HSE gives monoclinic lanthanum yttrium beryllium oxide (LaYBeO4) in P2_1/c a calculated least direct gap of 5.40 eV.
r²SCAN gives BaLaCoO4 in I4mm a density of 7.01 g/cm³, an energy above competing phases of 41 meV/atom and a cohesive energy of 5.77 eV/atom.
HSE gives tetragonal Bi2 Cl1 O4 Tl1 in P4/mmm a formation energy of -1.0 eV per atom.
r²SCAN gives monoclinic B1 K1 O4 Si1 in C2 a volume of 12 Å³ per atom.
r²SCAN+D4 predicts that monoclinic tungsten molybdenum telluride (WMo2Te6) in Cm has a formation energy of -0.2 eV per atom.
HSE06 with spin-orbit coupling predicts that chalcopyrite LiInTe2 in I-42d has a calculated band gap of 2.0 eV. In experiments on it, the band gap is 1.5 eV (tetragonal, direct).
r²SCAN predicts that triclinic thallium manganese chloride (TlMnCl4) in P-1 has a formation energy of -1.3 eV per atom.
r²SCAN gives hexagonal thallium copper iron oxide (Tl2CuFeO5) in P-6m2 a volume of 14 Å³ per atom.
DD-r²SCANH with spin-orbit coupling gives Pb2La2O7 in Fd-3m an excess of the least direct gap over the band gap by DD-r2SCANH of 0.00 eV.
r²SCAN+U predicts that orthorhombic rubidium manganese fluoride (Rb5Mn6F17) in Cmmm has a density of 4.23 g/cm³ and an energy above competing phases of 11 meV/atom.
r²SCAN predicts that rhombohedral ytterbium nickel silicide (Yb3Ni2Si2) in R-3m has a density of 7.63 g/cm³, an energy above competing phases of 36 meV/atom, a cohesive energy of 4.11 eV/atom and a states at Fermi level of 1.25 per eV per atom.
HSE06+D3 gives hexagonal sodium trifluorostannate in P6_3mc a volume of 17 Å³ per atom.
r²SCAN gives NdVO4 in I41/amd a formation energy of -3.3 eV per atom.
r²SCAN predicts that tetragonal barium gadolinium cobalt oxide (BaGdCo2O5) in P4/mmm has a largest atomic moment of 6.89 μB, a magnetisation of 0.00 T, a size of the spin polarisation at Fermi level of 0.0 % and a lead of parallel spins over the best other order of -136 meV per magnetic atom.
HSE predicts that monoclinic H2 O2 Pd1 in C2 has a calculated least direct gap of 3.41 eV.
r²SCAN+U gives monoclinic Cr1 O8 Sb1 V2 in C2/m a largest atomic moment of 2.42 μB, a magnetisation of 0.47 T and a lead of parallel spins over the best other order of 13 meV per magnetic atom.